DFT results

When Sr₂ZnS₂F₂ (P4̄m2) is calculated with SevenNet-l3i5 (machine-learned potential), the lowest optical phonon at the zone centre (negative if imaginary) is 77.72 cm⁻¹.
We ran r²SCAN on YbPdAg₄ (F4̄3m) (remark: doubtful) and found that its density of states within about 0.2 eV of the Fermi level is 1.367 states/eV per atom.